Simulation summary

Compound	Case	Theory	Remark	Result
β-trisilicon tetranitride	complex of oxygen at an interstitial site and a carbon-for-silicon substitution (O<sub>i</sub>–C<sub>Si</sub>), charge -2, C1 symmetry, local vibrational mode: the highest of 2 found about its light atoms, shared by the defect's O and C	r2SCAN	further local modes may be missing	share of the mode's kinetic energy (on the defect's C) 0.61; share of the mode's kinetic energy (on the defect's O) 0.37; angle of the motion from the c axis (for the defect's C) 68 degrees
C on O's site in a stack of monoclinic HfO2(010) between W(110) electrodes	1.4 Å from the electrode's outer plane at interface 1, at a site bonded to 1 Hf + 2 W, 9.4×10¹³ per cm²	r2SCAN	one site in one model; the defect moves or rebonds away from this site; includes a wider rearrangement of the stack; not checked against measurements	formation energy at the electrode's Fermi level (against graphite and O2 molecules) 3.51 eV
the gas-phase insertion TiI4 + SiCl2 → Ti(SiCl2I)I3	-	PBE0-D3(BJ)//ωB97X-D3(BJ)	the same calculation in ωB97M-V missed its lab check on transition metals' reaction enthalpies; a species has a lower, rearranged form	reaction enthalpy at 298 K -89.7 kJ/mol
gas-phase dissociation BCl3(SMe2) → BCl3 + Me2S	-	r²SCAN-D4//ωB97X-D3(BJ)	not checked against measurements	bond dissociation energy at 0 K 0.68 eV
OH-covered amorphous SiO<sub>2</sub> (4.1 nm⁻²)	etch step (*O)3Si(OH) + HF(g) → (*O)2SiF(OH) + *OH (HF breaking the Si-O back bond), one Si at the site coordinated before the step to O at 1.60, 1.63, 1.64 and 1.64 Å, 1.45 nm² simulation cell	r²SCAN+rVV10	not checked against measurements; one patch of a glass that a learned potential made; one site of one small amorphous model; the surface is metastable, as it has a lower form	adsorption energy before reaction (negative if bound) -0.66 eV; reaction energy (from the separated reactants to the product) -1.18 eV; reaction energy (from the separated reactants to the product, at the best site found) -1.68 eV
amorphous mixed oxide of indium, gallium and zinc in the atomic proportions 2:1:3	O atom (neighbours Zn at 1.99 Å (which has 4 O), Zn at 2.01 Å (4 O), In at 2.13 Å (6 O), In at 2.24 Å (5 O); 3.48 Å from the defect) at an O vacancy holding one H (charge 0; as H on metal; the missing O was bonded to 2 In, 1 Ga and 1 Zn; nearest metals In at 1.7 Å, In at 1.8 Å, Ga at 2.5 Å, Zn at 2.6 Å and Zn at 3.2 Å)	HSE06 on r²SCAN geometries	a learned potential made the glass; this form is never the stable one in HSE06	net s spin on the atom (in its PAW sphere) 0.003 electrons; net p spin on the atom (in its PAW sphere) 0.046 electrons
amorphous mixed oxide of indium, gallium and zinc in the atomic proportions 2:2:1	In atom (bonded to 5 O; 3.87 Å from the defect) at interstitial H (charge -1; as H on metal; nearest metals In at 1.9 Å, In at 1.9 Å, Zn at 3.0 Å, Ga at 3.3 Å and In at 3.4 Å)	LAK on r²SCAN geometries	such values missed their lab check, which had only other elements; a learned potential made the glass; usually not the lowest form at this charge	quadrupole coupling C_Q of ¹¹⁵In 230 MHz
wurtzite cadmium monosulfide	phosphorus-for-cadmium substitution (P<sub>Cd</sub>)	G₀W₀@r²SCAN + r²SCAN+rVV10 relaxation energies	an unsure finite-size correction; not converged with the cell's size; not checked against measurements	transition level above valence band (+3/+1) 1.02 eV
amorphous TiO<sub>2</sub> with 4.1×10¹⁴ OH/cm²	reaction [C5H7O2]* + HfCl4 → Cl* + [C5H7O2]HfCl3* at a full inhibitor layer of acetylacetone (enol) (bound by Hacac + OH* → C5H7O2* + H2O; 2.0 per nm²), 1.46 nm² slab cell, gas phase at 10 Pa	transition-state theory on HSE06-D3(BJ)//r²SCAN+rVV10	not checked against measurements; a higher saddle may lie on the way; one patch of a glass that a learned potential made; the product can fall back, so it assumes a further step that takes 1 s; with estimated vibrations	log10 of the net rate per site in s⁻¹, ignoring competing reactions (150 °C) -10.2; log10 of the net rate per site in s⁻¹, ignoring competing reactions (250 °C) -8.3; log10 of the net rate per site in s⁻¹, ignoring competing reactions (350 °C) -6.9
Ti-substituted Pca2₁ Hf<sub>0.5</sub>Zr<sub>0.5</sub>O<sub>2</sub>, 18.8% of cation sites	stress-free, single Hf<sub>13</sub>Zr<sub>13</sub>Ti<sub>6</sub>O<sub>64</sub> special quasirandom structure, lowest-barrier path found without constraints for polarization reversal in 32 formula units	r2SCAN	not checked against measurements	switching barrier 21.1 meV per formula unit
amorphous Al<sub>2</sub>O<sub>3</sub> with 7.2×10¹⁴ OH/cm²	reaction [C3H7O]* + MoCl5 → Cl* + [C3H7O]MoCl4 at a full inhibitor layer of isopropanol (bound by iPrOH + OH* → C3H7O* + H2O; 3.6 per nm²), less one molecule per cell,, slab cell with a surface area of 1.11 nm²	rev-vdW-DF2//r²SCAN+rVV10	not checked against measurements; an unconfirmed saddle; one patch of a glass that a learned potential made; the slab has a lower form	transition-state energy (relative to the separated reactants) -0.68 eV; activation barrier (from the adsorbed state) 0.12 eV
gaseous TeI	name: tellurium monoiodide	r²SCAN-D4//ωB97X-D3(BJ)	not checked against measurements	vertical ionization energy 8.29 eV; adiabatic ionization energy 8.32 eV; adiabatic electron affinity 2.27 eV
gas-phase dissociative ionization e⁻ + nBuNH2 → nPr + CH2NH2⁺ + 2 e⁻	parent molecule: butylamine	B2GP-PLYP-D3(BJ)//ωB97X-D3(BJ)	this method's mean absolute error is over its lab check's limit	thermochemical threshold energy at 0 K 9.57 eV
CF<sub>3</sub> on Ir(111) precovered with 0.25 ML O in fcc sites, (2×2) cell	molecular adsorbate, areal density 0.98 nm⁻²	vdW-DF2	a bond of the surface opens	shortest bond from adsorbate C to surface O 1.29 Å
pristine TiN(100)	reaction MoF6 → MoF5* + F* at a full inhibitor layer of acetylacetone (enol) (bound by Hacac → C5H7O2* + ½ H2; 3.4 per nm²), 1.78 nm² slab cell, gas phase at 10 Pa	transition-state theory on rev-vdW-DF2//r²SCAN+rVV10	not checked against measurements; a product has no bond to the surface, and might desorb; each molecule is taken to wait as the bound ion; from a constrained structure, not a true saddle; its electronic state is in doubt; the adsorbed precursor is ionized, so this holds only at about one per cell; the product can fall back, so it assumes a further step that takes 1 s; the top may be a constrained point on the way into the layer; with estimated vibrations	log10 of the net rate per site in s⁻¹, ignoring competing reactions (250 °C) -6.5; log10 of the net rate per site in s⁻¹, ignoring competing reactions (400 °C) -2.7; log10 of the net rate per site in s⁻¹, ignoring competing reactions (550 °C) -1.9
CH<sub>2</sub>C(C)CH<sub>2</sub>* → CH<sub>2</sub>C(C)CH* + H* on Mo(111)	-	harmonic transition-state theory on rev-vdW-DF2	this method missed its lab check on barriers	log10 of the forward rate constant in s⁻¹ (200 °C) 9.1; log10 of the forward rate constant in s⁻¹ (300 °C) 9.8; log10 of the forward rate constant in s⁻¹ (400 °C) 10.3; log10 of the backward rate constant in s⁻¹ (300 °C, per site at unit coverages) 4.8